Calculations on a Ga atom (bonded to 4 O; 3.22 Å from the defect) at an O vacancy holding one H (charge +1; as H on metal; the missing O was bonded to 1 In and 2 Ga; nearest metals Ga at 1.7 Å, In at 2.0 Å, Ga at 2.6 Å, Ga at 3.3 Å and In at 3.4 Å) in amorphous In-Ga oxide (In:Ga = 1:2) with r²SCAN (remark: such values missed their lab check; a learned potential made the glass) yield a quadrupole coupling C_Q of ⁷¹Ga of 11.3 MHz and a field-gradient asymmetry η of 0.72. With HSE06 (partly with r²SCAN force constants) + T-matrix and Boltzmann transport, we obtain for the C_{Te} defect in ZnTe (F-43m) (q = -2, n_def = 1 × 10²⁰ cm⁻³, no scattering by free carriers) (remark: the same calculation in r2SCAN missed its lab check on dopants that give free carriers; the defect's scattering is probably a little low) a lattice thermal conductivity at 300 K (free paths limited by boundaries to 20 nm) of 2.19 W/(m K), a lattice thermal conductivity at 300 K (free paths limited by boundaries to 100 nm) of 4.29 W/(m K) and a lattice thermal conductivity at 300 K (free paths limited by boundaries to 1000 nm) of 8.35 W/(m K). With r²SCAN on HSE06 geometries, we obtain for the Ru_{Ga} defect in hexagonal GaN (charge +2, spin 1/2, about Cs symmetry, nucleus: Ga with 4 N at 1.93 to 2.03 Å, 3.26 Å from the atom with the most spin) a quadrupole coupling eQVzz/h of ⁶⁹Ga of 28.1 MHz and a net spin on the atom (in its Voronoi cell) of 0.009 electrons. Calculations on the As_Ga point defect near the Al2O3/As-terminated GaAs(001) heterointerface (8.1 Å into the GaAs from interface 2, the lower As-terminated (001) face of GaAs against Al2O3, at a site bonded to 4 As, Fermi level at the VBM of GaAs, against grey As and α-Ga) with HSE06 (remark: one site in one model; a hybrid's energy for a metal is a doubtful reference; not checked against measurements) yield a formation energy (charge +2) of 1.49 eV, a formation energy (charge +1) of 1.82 eV and a formation energy (charge 0) of 2.50 eV. With r²SCAN ΔSCF on HSE06 geometries, we obtain for a Ga atom (bonded to 4 N at 1.83 to 1.94 Å; 1.8 Å from the defect's centre; 1.6 Å into the GaN from the interface at the N face (000-1) of GaN) at an N dangling bond (backed by three Ga) (charge -1; 1.0 Å into the GaN from the interface at the N face (000-1) of GaN) in a stack of polar-oriented GaN with SiO2 overlayers (remark: atoms' shifts narrowly missed their lab check; one small model of the interface) a core-level Ga 2p binding-energy shift (relative to the same atom without the defect) of -1.07 eV. With rev-vdW-DF2, we obtain for the reaction Al(C2H5)Cl2* → AlCl2* + C2H5* on Al/Cu-terminated θ-CuAl2(101) a Al-C distance in the transition state (breaking bond) of 2.20 Å, a magnitude of the transition state's imaginary frequency (rigid slab) of 358 cm-1, a net Bader charge on the adsorbate in the transition state of -0.37 e and a zero-point correction to the forward barrier of -0.04 eV. With binary-encounter-Bethe (BEB) theory on Hartree-Fock orbitals with an ωB97M-V threshold, we obtain for gaseous Bi(NMe2)3 (name: tris(dimethylamido)bismuth) (remark: not checked against measurements) an electron-impact ionization rate coefficient (Maxwellian electrons, kT = 2 eV) of 1.1e-15 m³/s, an electron-impact ionization rate coefficient (Maxwellian electrons, kT = 3 eV) of 7.2e-15 m³/s and an electron-impact ionization rate coefficient (Maxwellian electrons, kT = 5 eV) of 4e-14 m³/s. Calculations on the etch step Br2(g) → Br (held as an anion, near the surface but with no covalent bond to it) + Br (on the site's own Ge and its neighbour Ge), with the surface's Ge-Ge parted (the first reaction of Br2 near the Ge-Ge back bond of (*Ge)(*GeH)2GeBr) on Ge(110) with one H on each top Ge atom (A = 1.36 nm² per surface cell) with rev-vdW-DF2//r²SCAN+rVV10 (remark: r2SCAN+rVV10 missed its lab check on barriers; a lower path may exist; another bond may react more easily) yield an activation barrier (from the adsorbed state) of 0.67 eV, a transition-state energy (relative to the separated reactants) of 0.26 eV, a reverse barrier of 0.07 eV and an overall barrier (largest rise from any state to a later one) of 0.67 eV. With HSE06 ΔSCF on r²SCAN+rVV10 geometries, we obtain for a C atom (in C2F3O2; bonded to 3 F and C) of the adsorbed product of the step OH* + CF3COOH → O2CCF3* + H2O on hydroxylated β-Ga2O3(010), with 5.8 terminal OH and 5.8 bridging OH per nm² (coverage 0.73 per nm²) (remark: its lab check passed, but had no case like this; the product may have lower forms) a core-level C 1s binding energy (from the vacuum level of the adsorbate-free surface, calibrated to one measured line) of 298.00 eV. Calculations on an N atom (bonded to 2 C and Hf) of intact adsorbed HfCp(NMe2)3 on Ta(110) (clean surface) (coverage 0.81 × 10¹⁴ cm⁻²) with r²SCAN ΔSCF on r²SCAN+rVV10 geometries (remark: not checked against measurements; partly dissociated, with a bond stretched by over 18%) yield an initial-state part of the N 1s shift (relative to N bonded to 2 C and Hf in gaseous HfCp(NMe2)3, a mean over 3 such atoms, after adding the adsorbate-free surface's work function) of 1.97 eV. With rev-vdW-DF2//r²SCAN+rVV10, we obtain for the removal of one surface atom as ZrF4(g) on initially clean m-ZrO2(001) after O → 2 F exchange at 2.8 O/nm² (rearranged structure) (A = 1.07 nm² per surface cell) (remark: not checked against measurements; an upper bound) a removal energy (at the easiest site found, with any ligands taken from the surface) of 5.58 eV. With harmonic transition-state theory on r²SCAN+rVV10//rev-vdW-DF2, we obtain for Ta(CH3O)4N* + H* → Ta(CH3O)3N* + CH3OH* on the N-terminated ε-TaN(10-11) surface (remark: the same calculation in rev-vdW-DF2 missed its lab check on barriers; the saddle is only one stage's, and another may be higher; a lower path, on which other bonds change too, may exist; a much lower path may exist; DFT didn't follow the whole path) a log10 of the forward rate constant in s⁻¹ (200 °C, per site at unit coverages) of -8.0, a log10 of the forward rate constant in s⁻¹ (300 °C, per site at unit coverages) of -4.2, a log10 of the forward rate constant in s⁻¹ (400 °C, per site at unit coverages) of -1.5 and a log10 of the backward rate constant in s⁻¹ (300 °C, per site at unit coverages) of 0.7.